We ran LDA on IrCu [No. 166] and found that its lowest optical phonon at the zone centre (negative if imaginary) is 137.8 cm⁻¹.
When GePTe3 [No. 148] (+1.5% biaxial strain in the (0001) plane) is calculated with LDA, the lowest optical phonon at the zone centre (negative if imaginary) is 58.23 cm⁻¹.
We ran r2SCAN on CaLaPd2As2 [No. 164] and found that its lowest optical phonon at the zone centre (negative if imaginary) is 70.07 cm⁻¹.
When Sr2CoIrIn4 [No. 38] is calculated with PET-OMat-S (machine-learned potential), the lowest optical phonon at the zone centre (negative if imaginary) is 66.62 cm⁻¹.
We ran PBEsol on K2PtSe2 [No. 36] and found that its lowest optical phonon at the zone centre (negative if imaginary) is 16.68 cm⁻¹, its mean electronic relative permittivity is 6.059 and its long-wavelength refractive index (mean over directions) is 2.462.
We ran SevenNet-l3i5 (machine-learned potential) on TiCu3Zn4 [No. 123] (remark: doubtful: it relaxed to a cell whose proportions differ from the given one's by over 8%) and found that its lowest optical phonon at the zone centre (negative if imaginary) is 59.54 cm⁻¹.
We ran PET-OMAD-S (machine-learned potential) on BeHgS2 [Pmc21] and found that its lowest optical phonon at the zone centre (negative if imaginary) is 30.52 cm⁻¹, its mean lattice thermal conductivity at 300 K is 3.745 W/(m K) and its mean lattice thermal conductivity at 300 K with a single isotope of each element is 3.779 W/(m K).
We ran r2SCAN on Mg5OSe4 [No. 71] and found that its lowest optical phonon at the zone centre (negative if imaginary) is -234.0 cm⁻¹, its mean electronic relative permittivity is 5.463 and its long-wavelength refractive index (mean over directions) is 2.337.
When Ga2AlAs3 [No. 156] (+3.6% biaxial strain in the (0001) plane, other dimensions held) is calculated with PET-OMat-S (machine-learned potential), the lowest optical phonon at the zone centre (negative if imaginary) is 38.80 cm⁻¹.
When NaDyS2 [No. 166] (-2% biaxial strain in the (11-20) plane) is calculated with MACE-MPA-0 (machine-learned potential), the lowest optical phonon at the zone centre (negative if imaginary) is 120.2 cm⁻¹.
We ran r2SCAN on ferroelectric LiTaO3 [R3c] (+1.5% uniaxial strain along [0001]) and found that its lowest optical phonon at the zone centre (negative if imaginary) is 145.5 cm⁻¹, its mean lattice thermal conductivity at 300 K is 6.580 W/(m K), its lattice thermal conductivity across the c axis at 300 K is 5.733 W/(m K) and its mean lattice thermal conductivity at 300 K with a single isotope of each element is 6.591 W/(m K). Experiment gives unstrained LiTaO3 (R3c) a thermal conductivity of 4.2 W/(m K) (single crystal) and a thermal conductivity of 4.04 W/(m K) (single crystal, manufacturer's value).
We ran PBEsol on ordered Cd0.5Hg0.5S [No. 5] (+1.2% biaxial strain in the (010) plane) and found that its lowest optical phonon at the zone centre (negative if imaginary) is 30.81 cm⁻¹.